| Crystal | Space group | Method | Result |
|---|---|---|---|
| C6H8CdI2N4 | No. 15 | r²SCAN+rVV10 | mean Bader effective charge Q_B of Cd 1.07 e; mean Bader effective charge Q_B of C 0.29 e; mean Bader effective charge Q_B of N -0.82 e; mean Bader effective charge Q_B of H 0.20 e; mean Bader effective charge Q_B of I -0.57 e |
| Li2PdP4O12 | No. 2 | r2SCAN meta-GGA | mean Bader effective charge Q_B of Li 0.92 e; mean Bader effective charge Q_B of Pd 1.03 e; mean Bader effective charge Q_B of P 3.88 e; mean Bader effective charge Q_B of O -1.53 e |
| La3NiC4 | C2/m | r2SCAN meta-GGA | mean Bader effective charge Q_B of La 1.43 e; mean Bader effective charge Q_B of Ni -0.25 e; mean Bader effective charge Q_B of C -1.01 e |
| Cu2GeS3 | Cmc21 | r2SCAN meta-GGA | mean Bader effective charge Q_B of Cu 0.55 e; mean Bader effective charge Q_B of Ge 1.32 e; mean Bader effective charge Q_B of S -0.81 e |
| Ca3Y2UAs6 | No. 12 | r²SCAN+rVV10 | mean Bader effective charge Q_B of Ca 1.44 e; mean Bader effective charge Q_B of Y 1.82 e; mean Bader effective charge Q_B of U 1.75 e; mean Bader effective charge Q_B of As -1.62 e |
| HgIn4SnS8 | No. 160 | r2SCAN meta-GGA | mean Bader effective charge Q_B of Hg 0.62 e; mean Bader effective charge Q_B of In 1.42 e; mean Bader effective charge Q_B of Sn 1.17 e; mean Bader effective charge Q_B of S -0.93 e |
| Ca4ZnFe3Si8O24 | No. 3 | r²SCAN+U | mean Bader effective charge Q_B of Ca 1.64 e; mean Bader effective charge Q_B of Zn 1.43 e; mean Bader effective charge Q_B of Fe 1.52 e; mean Bader effective charge Q_B of Si 3.32 e; mean Bader effective charge Q_B of O -1.63 e |
| La12Fe5C15 | No. 189 | r2SCAN meta-GGA | mean Bader effective charge Q_B of La 1.55 e; mean Bader effective charge Q_B of Fe 0.39 e; mean Bader effective charge Q_B of C -1.37 e |